DFT results

- hydroxylated α-cristobalite SiO2(101) (4.9 OH/nm², single silanols), etch step (*O)3HfF + HF(g) + H2O(g) → (*O)2HfF2···*OH + H2O(g) (HF adding across the Hf-O back bond, with H2O as the proton's relay; Hf in place of the reacting Si atom), 1.63 nm² supercell: r2SCAN+rVV10 (remark: not checked against measurements; a better way to the gas may need less) desorption energy of the gaseous product 0.88 eV
- Si vacancy near the interface of SiO2 on Si(001) under 1.5% biaxial compression, 7.7 Å into the Si from interface 1, Si coordination 4: HSE (remark: one site in one model) net spin moment (charge state -1) 1 μB, shortest distance across the vacancy, Si-Si (charge state -1) 2.58 Å, largest Hirshfeld spin of one atom, on Si (charge state -1) 0.18 μB
- bare Mo(110), C atom (in C3H9Si; bonded to 3 H and Si) of the adsorbed product of the step SiMe3(NMe2) → SiMe3* + NMe2*, coverage 0.89 per nm²: RPBE ΔSCF on r2SCAN+rVV10 geometries (remark: its lab check passed, but had no case like this; the product may have lower forms) core-level C 1s binding energy (from the Fermi level, calibrated to one measured line) 283.99 eV
- individual Au atom on the (111) surface of Al: RPBE (remark: the same calculation in r2SCAN+rVV10 missed its lab check on barriers) hopping diffusion barrier in the easiest direction 0.127 eV, barrier for exchange with a surface atom 0.552 eV
- (Mg, Ti)-codoped w-AlN with Mg on 4.17% and Ti on 4.17% of cation sites, unstressed, one Al44Mg2Ti2N48 SQS, uniform polarity inversion across the flat-layer hexagonal state: r²SCAN (remark: not checked against measurements) switching barrier 195.2 meV per formula unit, energy of the reversed state relative to the start, with the dopants left in place 1.8 meV per formula unit, spontaneous polarization (half the charge switched along c) 132.2 μC/cm²
- the aqueous cleavage of the Si-N bond of SiF3-NH2 (a cluster model of silicon nitride) by OH⁻, 3 further explicit waters, etchant at 1 mol/L, associative path: PBE0-D3(BJ)/SMD//B3LYP-D4 (remark: this method missed its lab check) Gibbs energy of the fourth intermediate relative to the separated reactants (adduct, 25 °C) -62.3 kJ/mol, Gibbs energy of the fifth transition state relative to the separated reactants (Si-N breaks, 25 °C) -45.0 kJ/mol, Gibbs energy of the product complex relative to the separated reactants (25 °C) -98.5 kJ/mol
- amorphous Si3N4 surface with 4.3 NH2 nm⁻² and 4.3 NH nm⁻², reaction [C2F3O2]* + HfCl4 → Cl* + [C2F3O2]HfCl3 at a full inhibitor layer of CF3COOH (bound by CF3COOH + NH2* → C2O2F3* + NH3; 3.4 per nm²), less one molecule per cell,, 1.16 nm² surface unit cell: r2SCAN+rVV10 (remark: not checked against measurements; its edge-sharing tetrahedra may be unusually reactive; one patch of a glass that a learned potential made; the slab has a lower form) transition-state energy (relative to the separated reactants) 0.97 eV, activation barrier (from the adsorbed state) 2.00 eV, reaction energy (from the separated reactants to the adsorbed products) 0.10 eV, reaction energy (from the separated reactants to the separated products) 0.39 eV
- otherwise H-covered Ge(001) with a (2×1) reconstruction, reaction SiH2I2(g) → SiH2I* + I* (dissociative adsorption) at the two atoms of one dimer (bare Ge and bare Ge), surface cell area 2.56 nm²: HSE06-D3(BJ)//r2SCAN+rVV10 (remark: not checked against measurements) adsorption energy before reaction (negative if bound) -0.92 eV, reaction energy (from the separated reactants to the product) -2.45 eV
- the gas-phase ion-pair formation e⁻ + SnH2(OMe) → SnH2⁻ + OCH3⁺ (rearranged) + e⁻: PBE0-D3(BJ)//ωB97X-D3(BJ) (remark: not checked against measurements) thermochemical threshold energy at 0 K 8.23 eV
- NH3 binding to [Bi(H2O)8]³⁺ in water (giving [Bi(NH3)(H2O)7]³⁺ + H2O): r2SCAN-D4/SMD//B3LYP-D4 with no outer waters (remark: the same calculation in ωB97M-V/SMD missed its lab check; the method's mean absolute error on like measurements is 8.8 log units) log10 of the binding constant at 25 °C 4.8
- amorphous In-Ga-Zn-O (In:Ga:Zn = 2:1:1), O atom (bonded to 1 Ga and 2 Zn at 1.82 to 2.00 Å), defect-free, melt-quenched sample 1: r²SCAN (remark: such values missed their lab check; a learned potential made the glass) quadrupole coupling C_Q of ¹⁷O -4.71 MHz, field-gradient asymmetry η 0.84
- added W atom in a-WN, relaxed from the largest voids, site-averaged: PBEsol on r2SCAN geometries (remark: not checked against measurements; a learned potential made the glass) solution energy (against bulk W) 0.21 eV
- α-AlF3(01-12), five-coordinated site, reaction Al* + 3 F* + 3 NH3(g) → Al vacancy + Al(NH2)3(g) + 3 HF(g) at a top Al atom (originally bonded to 5 F), surface unit cell of 1.92 nm²: RPBE//r2SCAN+rVV10 (remark: r2SCAN+rVV10 missed its lab check on which materials etch) overall reaction energy per atom removed 6.25 eV
- gaseous YH3⁻, doublet, anion of: yttrium trihydride: ωB97X-D3(BJ) harmonic wavenumber (mode 1 of 6 in ascending order) 433 cm-1, harmonic wavenumber (mode 2 of 6 in ascending order) 466 cm-1, harmonic wavenumber (mode 3 of 6 in ascending order) 467 cm-1, harmonic wavenumber (mode 4 of 6 in ascending order) 1256 cm-1, harmonic wavenumber (mode 5 of 6 in ascending order) 1259 cm-1, harmonic wavenumber (mode 6 of 6 in ascending order) 1320 cm-1
- isolated neutral Te–La diatomic system, b = 0 trajectory on the lowest electronic state found, as a function of relative translational energy: scalar-relativistic ωB97M-V (remark: not checked against measurements) distance of closest approach (at 1 eV) 2.131 Å, distance of closest approach (at 3 eV) 2.061 Å, distance of closest approach (at 10 eV) 1.898 Å, distance of closest approach (at 30 eV) 1.655 Å, distance of closest approach (at 100 eV) 1.322 Å, distance of closest approach (at 300 eV) 1.023 Å
- product complex of the gas-phase silylation Al(CH3CH(CH3)O)(CH3)2 + Si2H6 → Al(SiH3)(CH3)2 + SiH3OCH(CH3)2, multiplicity = 1: ωB97X-D3(BJ) Al-O distance (bond that the reaction breaks) 1.97 Å, Al-O Mayer bond order (bond that the reaction breaks) 0.41, Si-Si distance (bond that the reaction breaks) 4.74 Å, Si-Si Mayer bond order (bond that the reaction breaks) 0.00, Al-Si distance (bond that the reaction forms) 2.46 Å, Al-Si Mayer bond order (bond that the reaction forms) 0.85
- gaseous SiHFClI, name: chlorofluoroiodosilane: r2SCAN-D4//ωB97X-D3(BJ) (remark: this method's mean absolute error is over its lab check's limit) vertical ionization energy 10.09 eV
- amorphous In-Ga oxide (In:Ga = 1:5), O atom (bonded to 2 In and 1 Ga; to 2 In and 2 Ga without the defect; 3.13 Å from the defect) at an O vacancy (charge +2; the missing O was bonded to 4 Ga; nearest metals Ga at 2.2 Å, Ga at 2.2 Å, Ga at 2.5 Å, Ga at 2.7 Å and Ga at 3.5 Å): r²SCAN (remark: such values missed their lab check; a learned potential made the glass) quadrupole coupling C_Q of ¹⁷O 5.52 MHz, field-gradient asymmetry η 0.16
- hydroxylated α-Al2O3(0001), with 15.3 bridging OH per nm², Ir atom (in C10H14IrO4; bonded to 3 O, and to 3 O of the surface) of the adsorbed product of the step O-H* + Ir(acac)3 → O-Ir(acac)2* + Hacac, coverage 0.73 per nm²: r2SCAN ΔSCF on r2SCAN+rVV10 geometries (remark: not checked against measurements; the product may have lower forms; less sure for a transition metal in a compound) core-level Ir 4f7/2 binding-energy shift (relative to Ir bonded to 6 O in gaseous Ir(acac)3) -0.74 eV, initial-state part of the Ir 4f7/2 shift (relative to Ir bonded to 6 O in gaseous Ir(acac)3) -0.18 eV, final-state (screening) part of the Ir 4f7/2 shift (relative to Ir bonded to 6 O in gaseous Ir(acac)3) -0.56 eV
- gas-phase reaction TiCp2Me2 + H2O → TiCpMe2(OH) + CpH: transition-state theory on PBE0-D3(BJ) (remark: not checked against measurements; the barrier from the reactants' complex may be much higher) log10 of the rate per molecule in s⁻¹ under 100 Pa of the co-reactant (200 °C) -6.8, log10 of the rate per molecule in s⁻¹ under 100 Pa of the co-reactant (300 °C) -5.1, log10 of the rate per molecule in s⁻¹ under 100 Pa of the co-reactant (400 °C) -3.8
- Si–O bond cleavage in Si(OSiH3)(OH)2-OSiH3 (SiO2 cluster model) by HO2⁻ in aqueous solution with the anion's O–O bond left intact, 3 additional explicit water molecules, 1 M etchant, associative mechanism: LC-ωPBE-D3(BJ)/SMD//B3LYP-D4 (remark: this method missed its lab check) Gibbs energy of the reactant complex relative to the separated reactants (25 °C) -16.2 kJ/mol, Gibbs energy of the first transition state relative to the separated reactants (Si-O forms, 25 °C) 34.3 kJ/mol, Gibbs energy of the intermediate relative to the separated reactants (adduct, 25 °C) 5.4 kJ/mol, Gibbs energy of the second transition state relative to the separated reactants (Si-O breaks, 25 °C) 56.6 kJ/mol, Gibbs energy of the product complex relative to the separated reactants (25 °C) 14.7 kJ/mol
- a-In-Zn-O (cation ratio In:Zn = 2:1), In atom (bonded to 5 O at 2.11 to 2.19 Å), defect-free, melt-quenched sample 2: r²SCAN (remark: such values missed their lab check, which had only other elements; a learned potential made the glass; the sign means little, as η is near 1) quadrupole coupling C_Q of ¹¹⁵In 51 MHz, field-gradient asymmetry η 0.95
- N at the Σ3 (111)[1-10] symmetric tilt grain boundary in bcc W, one solute atom per 0.70 nm²: RPBE (remark: the same calculation in r2SCAN missed its lab check) segregation energy from an interstitial site in bulk W (negative if bound) (most stable site) -2.97 eV
- the hcp Ru(0001) / 4 atomic planes of Mo2N (fcc metal with ordered N in half of its octahedral holes)(001) / hcp Ru(0001) junction, listed from the bottom up, matched at 17:6:17 surface cells, strained by up to 2.3%, each crystal's close-packed rows turned from the last one's by 4° then 4°: r²SCAN (remark: an idealized interface) interlayer spacing (between the lower Ru and the Mo2N) 2.30 Å, shortest Ru-N distance (between the lower Ru and the Mo2N) 2.13 Å, shortest Ru-Mo distance (between the lower Ru and the Mo2N) 2.47 Å